First-principles data

Calculations on monoclinic ordered CuAl0.5Ga0.5Se0.5Te1.5 [Cm] with DFT (r2SCAN) yield an energy of mixing from Cu2Ga2SeTe3 and Cu2Al2SeTe3 in the Cm structure of -1.577 meV/atom.
Calculations on triclinic ordered CuAl0.25Ga0.75Se0.5Te1.5 [P1] with PBEsol+D3(BJ) (remark: doubtful: it includes the strain energy of another functional's geometry) yield an energy of mixing from Cu2Ga2SeTe3 and Cu2Al2SeTe3 in the Cm structure of 0.764 meV/atom.